Simulation summary

Crystal & Functional & Remark & Computed Tauc band gap [eV] & Refractive index at 633 nm \\
\hline
a-Hf0.46La0.39Zr0.15O1.805 & r2SCAN with HSE06's shift & a learned potential made the glass & 5.329 & 2.088 \\
amorphous silicon aluminum boron oxynitride (Al/(Si+Al+B) = 0.18, B/(Si+Al+B) = 0.17, N/(N+O) = 0.64) & r2SCAN with HSE06's shift & a learned potential made the glass & 4.890 & 1.867 \\